Compound; Symmetry; Case; Theory; Remark; Result
La2YRh4Sb3; P-4m2; -; GGA-PBEsol; -; D(E) averaged from about 0.4 eV below to about 0.4 eV above E_F 0.720 states/eV per atom
MgRhIn2; Cmcm; neutral N interstitial, 24-atom cell, from the pure elements; HSE; doubtful: it includes the strain energy of another functional's geometry; energy of formation 1.18 eV
Nb2W5; R-3m; (0001) surface, 19.3 Å film; r²SCAN; -; work function Φ 4.25 eV
Mg2Ga2Al3; C2/m; (001) surface, 13.3 Å film; LDA; doubtful: it includes the strain energy of another functional's geometry; surface energy 0.84 J/m²
potassium hexachloroniobate(IV) (K2NbCl6); P-3m1; H_i⁰ defect, 27-atom cell; r2SCAN+D3(BJ); -; largest displacement magnitude among host-lattice atoms 0.343 angstrom
Mg5HgO6; C2/m; -; r2SCAN+D3(BJ); -; V/N 10.1 Å^3/atom
spinel CdIn2O4; Fd-3m; Co substituting for In, 1 in 8; HSE; -; "a-axis lattice constant 9.081 angstrom; doped-site bond distance d_avg, averaged over the 6 nearest neighbours 1.967 angstrom; ΔV_atom/V_atom -3.515 %"
dimanganese boride (Mn2B); Fddd; (010) slab, 3.5 Å film; r2SCAN+rVV10; -; "D(E) averaged from about 0.2 eV below to about 0.2 eV above E_F 0.556 states/eV per atom; electron spin polarization in an energy window around E_F 5.30 %; largest atomic spin magnetic moment 3.360 μB"
Pb3SnSe4; I4/mmm; -; r²SCAN; -; "a-axis lattice constant 6.140 angstrom; lattice constant c 12.29 angstrom; theoretical density 7.571 g/cm3; mean NN distance 3.054 angstrom; shortest nearest-neighbor distance 3.028 angstrom"
PtTiNb2S8; P3m1; Pt_S⁰ defect (site 2 of 8), 36-atom cell; GGA-PBEsol; -; D(E) averaged from about 0.4 eV below to about 0.4 eV above E_F 0.396 states/eV per atom
bismuth selenide bromide (BiSeBr); -; Sb_Se defect in a sheet, 1 in 12; rev-vdW-DF2; -; "total spin moment m_s of the cell 1 μB; largest atomic spin magnetic moment 0.140 μB"
(010) InGa2As2Sb surface; Cm; 4.2 Å film; r2SCAN+D4; -; ionization potential (IP) 5.25 eV
(010) Mg5CdS6 surface; C2/m; 16.6 Å film; HSE; -; surface energy 0.95 J/m²
PdTa2Te6; C2/m; V_Ta⁰ defect, 27-atom cell; optB88-vdW; -; D(E) averaged from about 0.4 eV below to about 0.4 eV above E_F 0.434 states/eV per atom
NpSi3; P4/mmm; Hf_Np defect, 1 in 8; optB88-vdW; doubtful; total spin moment m_s of the cell 2.688 μB
silver aluminium telluride (AgAlTe2); Pmn2_1; (100) slab, 8.8 Å film; r²SCAN; -; surface energy 0.19 J/m²
IrB; Pnma; (010) surface, 3.8 Å film; HSE; doubtful: it includes the strain energy of another functional's geometry; surface energy 2.41 J/m²
Zn7S5Te2; Cm; I_Te defect (site 2 of 2), 25% I; r²SCAN; -; "calculated largest spacing between adjacent energy levels near the Fermi level 1.529 eV; calculated ε(lowest unoccupied) − ε(highest occupied) 0.000 eV"
Pd6AlIn; Fm-3m; -; r²SCAN; -; "D(E) averaged from about 0.4 eV below to about 0.4 eV above E_F 0.702 states/eV per atom; G_Hill 46.29 GPa; Hill Young's modulus E_H 127.4 GPa; C11 198.7 GPa; C12 157.1 GPa; C44 78.36 GPa"
Ta5Mo4Co; P4/mmm; -; HSE; -; D(E) averaged from about 0.2 eV below to about 0.2 eV above E_F 0.522 states/eV per atom
TaNi4Ga; C2/m; (100) surface, 8.5 Å film; HSE; -; calculated electronic band gap 0.00 eV
(110) HfV2O6 surface; C2/m; 12.9 Å film; HSE; -; surface energy 0.91 J/m²
Fe3Ge; Pm-3m; Zn_Ge defect, 1 in 8; r²SCAN; doubtful: it includes the strain energy of another functional's geometry; substitutional energy -0.01 eV
Hf3CrCo8; R3m; -; GGA-PBEsol; -; "D(E) averaged from about 0.4 eV below to about 0.4 eV above E_F 1.393 states/eV per atom; electron spin polarization in an energy window around E_F -14.62 %; largest atomic spin magnetic moment 2.674 μB"
(100) Au3Al2 surface; Pnma; 17.9 Å film; HSE; -; work function Φ 4.34 eV
(11-20) Hf3NbAl2 surface; P-3m1; 9.5 Å film; r2SCAN+D3(BJ); -; surface energy 2.28 J/m²
In5P2As2Sb; Cm; Mg_In defect (next to 2 As and 2 P), 1 in 15; HSE; -; "calculated largest spacing between adjacent energy levels near the Fermi level 0.408 eV; calculated ε(lowest unoccupied) − ε(highest occupied) 0.000 eV"
CsCuSe4; P2_12_12_1; V_Se⁰ defect (next to 2 Cu and 1 Se), 48-atom cell, from the pure elements; GGA-PBEsol; -; energy of formation 0.91 eV
δ′-niobium mononitride; -; Rh_Nb defect, 1 in 18; GGA-PBEsol; -; D(E) averaged from about 0.4 eV below to about 0.4 eV above E_F 0.241 states/eV per atom
ScPdAg; Cmcm; Ag_Pd⁰ defect, 36-atom cell; GGA-PBEsol; -; D(E) averaged from about 0.4 eV below to about 0.4 eV above E_F 0.473 states/eV per atom
CaYAgS3; C2/m; Te_S defect (next to 4 Ag and 2 Y), 1 in 18; r²SCAN; -; "a-axis lattice constant 17.48 angstrom; lattice constant b 3.895 angstrom; lattice constant c 8.162 angstrom; doped-site bond distance d_avg, averaged over the 6 nearest neighbours 2.885 angstrom; ΔV_atom/V_atom 1.874 %"
cobalt phosphosulphide (CoPS); Pmn2_1; V_P⁰ defect, 24-atom cell; r²SCAN; -; "mean radial displacement of the defect's first coordination shell (positive outward) 0.025 angstrom; largest displacement magnitude among host-lattice atoms 0.160 angstrom"